Simulation summary

Formula; Case; Functional; Stretched Mo-C bond length in the TS geometry (bond breaking) [Å]; Modulus of the imaginary harmonic frequency of the transition structure on a rigid slab [cm^-1]; Total net Bader charge of the adsorbed species in the TS geometry [e]; ZPVE correction to the forward barrier height [eV]
the reaction MoCp(CO)2(NO)* → MoCp(CO)(NO)* + CO* on Mo(321) precovered with 1.8 (Cp) per nm²; 1.67 nm² cell; rev-vdW-DF2; 2.79; 125; -3.37; 0.00